(Mg, Ta)-codoped AlN in the rocksalt structure (33.3% and 16.7% of cation sites, respectively) (zero pressure, one Al24Mg16Ta8N48 SQS) was studied in DFT-PBEsol (remark: the same calculation in r2SCAN+rVV10 missed its lab check), where its total energy relative to the wurtzite structure equals -52.6 meV per formula unit.